## titanium tantalum carbide TiTaC (space group R3m)
DFT (r2SCAN) results
remark: without LO-TO splitting
highest phonon wavenumber at q = 0 (without LO–TO splitting): 676 cm-1

## stannite CdCu₂S₄Sn, +2.4% uniaxial deformation along [001]
DFT-PBEsol results
remark: without LO-TO splitting
highest phonon wavenumber at q = 0 (without LO–TO splitting): 335 cm-1